Simulation summary

Within TM, C1 Ta1 Zr3 [Pm-3m] is found to have a density of electronic states g(E) within roughly 0.2 eV on either side of the Fermi level of 0.960 states/eV per atom.

Within LDA, N1 Ta1 V2 [C2/m] is found to have a density of electronic states g(E) within roughly 0.2 eV on either side of the Fermi level of 0.626 states/eV per atom and an average electron speed at the Fermi level of 3.039 10⁵ m/s.

Mn1 Ni2 Pt1 [P4/mmm] was studied in r2SCAN, where its density of electronic states g(E) within roughly 0.2 eV on either side of the Fermi level equals 0.507 states/eV per atom, its average electron speed at the Fermi level equals 4.697 10⁵ m/s, its spin polarisation of the electronic states near the Fermi level equals -16.28 % and its maximum local spin moment equals 3.805 Bohr magnetons.

BAl4PSb4 [R3m] was studied in PBEsol, where its density of electronic states g(E) within roughly 0.2 eV on either side of the Fermi level equals 0.029 states/eV per atom.

Within LDA, Ti5 W1 [R32] is found to have a density of electronic states g(E) within roughly 0.2 eV on either side of the Fermi level of 1.245 states/eV per atom.

Al3 As1 Bi3 In1 [R3m] was studied in PBEsol+D3(BJ), where its density of electronic states g(E) within roughly 0.2 eV on either side of the Fermi level equals 0.075 states/eV per atom.

Within WC, Ni1 Rh1 Zn2 [Fm-3m] is found to have a density of electronic states g(E) within roughly 0.2 eV on either side of the Fermi level of 0.351 states/eV per atom and an average electron speed at the Fermi level of 5.433 10⁵ m/s.

Within PBEsol, AuZn5 [P-62m] is found to have a density of electronic states g(E) within roughly 0.2 eV on either side of the Fermi level of 0.173 states/eV per atom, a Hill shear modulus of 53.13 GPa, a modulus of elasticity (Hill average) of 137.9 GPa, an elastic stiffness constant C11 of 190.2 GPa, an elastic stiffness constant C12 of 62.32 GPa and an elastic stiffness constant C13 of 88.46 GPa.

Within r2SCAN, Pt3 Zr5 [P-4m2] is found to have a density of electronic states g(E) within roughly 0.2 eV on either side of the Fermi level of 0.696 states/eV per atom.

Ga1 Y2 [I4/mcm] was studied in HSE06, where its density of electronic states g(E) within roughly 0.2 eV on either side of the Fermi level equals 1.124 states/eV per atom.

Ga2 N1 P1 [P4/mmm] (+2.4% isotropic strain within the (001) plane) was studied in PBEsol, where its density of electronic states g(E) within roughly 0.2 eV on either side of the Fermi level equals 0.484 states/eV per atom, its average electron speed at the Fermi level equals 5.030 10⁵ m/s and its mean in-plane normal stress in the tension-positive convention equals 5.558 GPa.

Mo2 Nb2 Ru1 [I4/mmm] was studied in OFR2, where its density of electronic states g(E) within roughly 0.2 eV on either side of the Fermi level equals 0.783 states/eV per atom.

Within PBEsol, Cu2 Li3 Zr3 [P-62m] is found to have a density of electronic states g(E) within roughly 0.2 eV on either side of the Fermi level of 0.865 states/eV per atom.

C1 Ti1 V1 [Pmn2_1] was studied in HSE12+SOC, where its density of electronic states g(E) within roughly 0.2 eV on either side of the Fermi level equals 0.295 states/eV per atom.

Ni2Si [Fm-3m] (on the lattice of Ir2Si) was studied in HSE06, where its density of electronic states g(E) within roughly 0.2 eV on either side of the Fermi level equals 0.583 states/eV per atom and its maximum local spin moment equals 0.000 Bohr magnetons.

Within r2SCAN, NiAs-type PtSn (+1.5% isotropic strain within the (0001) plane) is found to have a density of electronic states g(E) within roughly 0.2 eV on either side of the Fermi level of 0.356 states/eV per atom, an average electron speed at the Fermi level of 10.25 10⁵ m/s, a strain energy per atom of 7.641 meV atom⁻¹ and a mean in-plane normal stress in the tension-positive convention of 3.779 GPa.